Calculated properties

With PBEsol+D3(BJ), we obtain for ordered Mg0.25Zn0.25Cd0.25Hg0.25Se (#6) a me* of 0.06 m_0.
With LAK, we obtain for Sn3ZnO4 (Pmm2) a mh* (harmonic average over directions) of 0.510 m_0.
With MS2, we obtain for a neutral Al-on-Mn antisite in MnAl2O4 spinel (Fd-3m) (28-atom cell) (remark: doubtful: the moment doesn't fit the electron count, so bands are partly filled on this k-mesh) a theoretical maximum gap around the Fermi energy of 2.268 eV and a theoretical gap between the highest occupied and lowest unoccupied levels of 0.000 eV.
With vdW-DF-cx, we obtain for the (111) surface of Ti (Fm-3m) (4.7 Å film) (remark: doubtful: it includes the strain energy of another functional's geometry) a surface energy per unit area of 2.0 J/m^2. Experiment gives Ti (phase not stated) a mean surface energy of 1.69 J/m² (solid-vapor, at the melting point).
Calculations on CrNaSe2 (#166) with PBEsol yield a largest local spin magnetic moment μ_spin of 2.794 Bohr magnetons. As measured, it has an ordered moment of 2.3 μB (for Cr, neutron diffraction).
Calculations on an In3P2Sb(11-20) slab (#156) (6.6 Å film) with HSE06 yield a theoretical bandgap energy of 1.1 eV.
Calculations on the (11-20) surface of MoRu (P-6m2) (8.3 Å film) with PBE yield an electron work function of 4.2 eV.
With PBE, we obtain for a NiPdSi2(010) slab (#26) (11.9 Å film) an electron work function of 4.3 eV.